LaFe3IrSb12 (R-3), temperature: 300
functional: DFT (r2SCAN)
r2SCAN Boltzmann-transport lattice thermal conductivity κ_l along the best-conducting direction at 300 K: 3.37 W/(m·K)
average lattice thermal conductivity κ_L at 300 K without isotope scattering (Boltzmann transport equation, r2SCAN): 3.29 W/(m·K)
fractional four-phonon contribution to the inverse lifetime of heat-carrying phonons at 300 K from Boltzmann transport theory at the r2SCAN level: 9.0 %
phonon mean free path at 50% cumulative lattice thermal conductivity at 300 K (BTE, r2SCAN): 59.1 nm
aa component of the lattice thermal conductivity tensor at 300 K (BTE with r2SCAN force constants): 3.22 W/(m·K)
κ_lat,b (300 K, BTE, r2SCAN): 3.22 W/(m·K)